{"formula": "monoclinic GePb2O6", "sg": "#5", "xc": "DFT-PBE", "calculated band gap [eV]": 0.30}
{"formula": "Fe7NiB4", "sg": "Amm2", "case": "at 2.5 GPa", "xc": "DFT-PBE", "density of states within about 0.4 eV of the Fermi level [states/eV per atom]": 0.757, "spin polarisation near the Fermi level [%]": -17.27, "largest spin moment on one atom [μB]": 2.022}
{"formula": "hexagonal MoSSe", "sg": "#187", "case": "+0.5% uniaxial strain along [0001]", "xc": "DFT (LDA)", "volume [Å³/atom]": 18.3}
{"formula": "monoclinic ordered Hf0.5Zr0.5Cl4", "sg": "#3", "case": "+0.5% biaxial strain in the (001) plane", "xc": "PBE0@PBE", "calculated smallest direct gap [eV]": 6.014}
{"formula": "tetragonal CaCr2PAs", "sg": "#107", "xc": "DFT-PBEsol", "density of states within about 0.2 eV of the Fermi level [states/eV per atom]": 0.909, "spin polarisation near the Fermi level [%]": 29.59, "largest spin moment on one atom [μB]": 1.258}
{"formula": "orthorhombic MnCo2Ni", "sg": "#51", "xc": "PET-OMat-S (machine-learned potential)", "volume [Å³/atom]": 11.0}
{"formula": "rock-salt SiC", "sg": "Fm-3m", "experiment": "SiC (3C, F-43m): formation enthalpy = -62.7 kJ/mol (298 K)", "xc": "DFT-PBE", "remark": "doubtful: it includes the strain energy of another functional's geometry", "formation energy [eV/atom]": 0.47}
{"formula": "trigonal ordered Sn0.5Si0.5S0.5Se1.5", "sg": "#156", "xc": "PBE+D3(BJ)", "formation energy [eV/atom]": -0.34}
{"formula": "NaBiO3", "sg": "R3c", "xc": "DFT-PBEsol", "formation energy [eV/atom]": -1.15}
{"formula": "SnSiO4", "sg": "P21", "xc": "DFT-PBEsol", "remark": "doubtful", "hole mass (harmonic mean over directions) [m_e]": 5.234}
{"formula": "NaLuO2", "sg": "R-3m", "xc": "DFT-PBE", "volume [Å³/atom]": 13.6}
{"formula": "rhombohedral GaSbSe2Te", "sg": "#160", "xc": "PET-MAD-S 1.6+D3(BJ) (machine-learned potential)", "volume [Å³/atom]": 25.6}